Computed values

| formula | symmetry | case | theory | remark | result |
|---|---|---|---|---|---|
| MgPd2PtO6 | Cmmm | interstitial Pd | r2SCAN with HSE06 band edges | further charges may be stable | unpaired electrons (charge +1) 1 |
| Ag2 F8 Zn3 | C2/m | silver-site vacancy | r2SCAN with HSE06 band edges | further charges may be stable; Its formation energy is below zero at every Fermi level, so either the crystal takes up this defect in bulk, or a competing phase that would limit it isn't listed | zero phonon line (electron capture at charge 0) 1.63 eV; relaxation energy (electron capture at charge 0) 1.43 eV; mean phonon energy (electron capture at charge 0) 43 meV; lower bound on the Huang Rhys factor (electron capture at charge 0) 32.9; classical barrier to nonradiative capture (electron capture at charge 0) 0.01 eV |
| Bi1 In2 Te4 | P4/nnc | (100) face, terminated by Te over Te and BiIn<sub>2</sub> | r2SCAN+rVV10 | - | tensile surface stress averaged over directions 0.1 N/m |
| TeSO5 | P-1 | (010) surface, ending in half a plane of O over half a plane of O, half a plane of O and O, from the bulk band edges | r2SCAN+rVV10 | - | electron affinity 4.59 eV |
| O4 Ru1 Sr1 | I4<sub>1</sub>/a | (101) face, terminated by O over O, Ru and O | DFT (r2SCAN) | - | moment within spheres of topmost atoms (Ru) 0.73 μB |
| O6 Sb1 Sc1 Ti1 | P-31c | (0001) face, terminated by half a plane of Sc over 3 O | DFT (r2SCAN) | - | tensile surface stress averaged over directions -5.8 N/m |
| As4 Be1 Ge2 Zn1 | I-4 | antisite beryllium on the zinc sublattice, in the growth that favours it most | r2SCAN with HSE06 band edges | - | formation energy with Fermi level at valence band top (charge 0) 0.00 eV |
| double perovskite Ca<sub>2</sub>CrTaO<sub>6</sub> | - | (10-1) face, terminated by 2 O over O, from the bulk band edges | r2SCAN+U | - | electron affinity 2.65 eV |